FeSc5 (110) surface (C2/m, No. 12), 12.2 Å film | DFT-PBEsol | surface energy: 1.57 J/m2